Computed values

| compound | symmetry | system | theory | remark | result |
|---|---|---|---|---|---|
| ordered PbZr0.75Ti0.25O3 | P1, no. 1 | Gd_Pb, crystallographic site 1a located at 0, 0, 0 | HSE06 | further charges may be stable; 4f levels left out | E(+/0) - E_VBM 3.19 eV; E_CBM - E(+/0) 0.78 eV |
| ordered CaHf0.5Zr0.5O3 | P21/c, no. 14 | Nb_Zr | HSE06 | - | E(+/0) - E_VBM 4.28 eV; E_CBM - E(+/0) 1.58 eV; E(0/-) - E_VBM 4.85 eV; E_CBM - E(0/-) 1.00 eV; E(-/2-) - E_VBM 5.65 eV; E_CBM - E(-/2-) 0.21 eV |